DFT results

r2SCAN+rVV10 on r2SCAN geometries run on bare amorphous InGaZnO4, one impact of a neutral 15 eV Ar atom, 0 K slab, normal-incidence trajectory whose line lies 0.86 Å from O 2.0 Å under the top and 1.02 Å from Zn 2.0 Å under the top, taken at the projectile's force maximum (remark: not checked against measurements; one trajectory, not a mean; a learned potential made the glass) finished: potential energy (relative to the slab at rest and the projectile far away) = 9.04 eV
r2SCAN+rVV10 on r2SCAN geometries run on (100) surface of silicon, initially bare with p(2×2) buckled dimers, after addition of 13.5 fluorine atoms per square nanometer, one impact of a neutral 25 eV Xe atom, normal incidence, impact parameter 0.72 Å to F (1.0 Å above the top) and 1.81 Å to Si (0.2 Å below the top), slab at 0 K, at the instant of peak force on the projectile (remark: not checked against measurements; one trajectory, not a mean) finished: potential energy (relative to the slab at rest and the projectile far away) = 5.12 eV
RPBE on r2SCAN geometries run on aminated monoclinic HfO2(001), with 3.8 bridging NH2 and 3.8 bridging OH per nm², after adding 3.8 HF per nm², one impact of a neutral 50 eV Ar atom, normal incidence, impact parameter 0.12 Å to F (0.3 Å above the top) and 1.94 Å to Hf (0.8 Å below the top), slab at 0 K, at the instant of peak force on the projectile (remark: not checked against measurements; one trajectory, not a mean) finished: potential energy (relative to the slab at rest and the projectile far away) = 18.41 eV
PBEsol on r2SCAN geometries run on amorphous SiO2 with 2.1 OSiMe3 and 2.1 OH per nm², one impact of a neutral 25 eV Ar atom, incident along the normal, aimed at a point 0.1 Å from the highest Si atom, on a line that passes 1.55 Å from H 1.8 Å above the top and 1.67 Å from H 1.9 Å above the top, slab at 0 K, at the moment of the greatest force on the projectile (remark: not checked against measurements; one trajectory, not a mean; a learned potential made the glass) finished: potential energy (relative to the slab at rest and the projectile far away) = 12.83 eV
r2SCAN run on reconstructed β-Si3N4(0001) without any termination, one impact of a neutral 50 eV Ar atom, 0 K slab, normal-incidence trajectory whose line lies 1.78 Å from N 0.8 Å under the top and 0.46 Å from Si 1.9 Å under the top, taken at the projectile's force maximum (remark: not checked against measurements; one trajectory, not a mean) finished: potential energy (relative to the slab at rest and the projectile far away) = 24.30 eV
RPBE on r2SCAN geometries run on uncovered Ru(0001) substrate, one impact of a neutral 5 eV Cl atom, impacting along the normal, in-plane distances 0.77 Å from the uppermost Ru and 1.30 Å from an Ru 2.0 Å below the top, at 0 K, when the force on the projectile peaks (remark: not checked against measurements; one trajectory, not a mean) finished: potential energy (relative to the slab at rest and the projectile far away) = 2.67 eV